First-principles data

With rVV10, we obtain for aluminum at the molybdenum position (Al$_{Mo}$) (site 1 of 3) in trigonal WMo$_{3}$Se$_{2}$Te$_{6}$ (P3m1) (doped with 11.1% aluminum) a lattice parameter a of 3.555 angstrom, a cell parameter along the c axis of 27.97 angstrom, a mean dopant-site bond length (CN = 6) of 2.794 angstrom and a change in cell volume per atom of 1.115 %.
With PBE, we obtain for the trigonal Li$_{2}$ClBr (11$\bar{2}$0) surface (P3m1) (16.0 Å thick film) (remark: doubtful: it includes the strain energy of another functional's geometry) an E$_{surf}$ of 0.16 J/m2.
With PBEsol, we obtain for the CrB-type SrSi (001) surface (Cmcm) (8.1 Å thick film) (remark: doubtful: it includes the strain energy of another functional's geometry) an E$_{surf}$ of 0.85 J/m2.
With PBE, we obtain for the tetragonal La$_{2}$CuSi (110) surface (P4/mmm) (5.1 Å thick film) an E$_{surf}$ of 0.69 J/m2.
Calculations on platinum at the nickel position (Pt$_{Ni}$) (3-fold site) in cubic Fe$_{3}$Ni$_{20}$B$_{6}$ (Fm$\bar{3}$m) (substituted fraction x = 1/20) with PBEsol yield a net spin magnetisation per cell of 13 Bohr magnetons and a largest local magnetic moment (spin contribution) of 3.229 Bohr magnetons.
Calculations on a two-dimensional crystal of orthorhombic Sn$_{2}$SSe (Pmc2$_{1}$) (1 monolayer) with r²SCAN yield an ionization potential of 4.62 eV.
Calculations on a two-dimensional crystal of monoclinic ZrSn$_{2}$Se$_{6}$ (C2/m) (1 monolayer) with PBE yield an electron affinity χ of 5.50 eV.
With PET-MAD-S 1.6 (machine-learned potential), we obtain for orthorhombic IrPtGe$_{2}$ (Pmc2$_{1}$) a compression modulus of 143 GPa.
With LDA, we obtain for the tetragonal HfTiO$_{4}$ (100) surface (I$\bar{4}$m2) (9.7 Å thick film) an ionization potential of 6.58 eV.
Calculations on the (100) surface of MoGe2 (Pnma) (9.5 Å film) with PBE yield an electron work function of 4.83 eV.
With r²SCAN, we obtain for rhombohedral NbMoAl$_{10}$ (R$\bar{3}$) a DOS within ~0.4 eV of E$_{F}$ of 0.211 states/eV per atom.
With PBE, we obtain for a neutral Ti vacancy in TiSiC2 (R3m) (28-atom cell) a largest local magnetic moment (spin contribution) of 0.352 Bohr magnetons.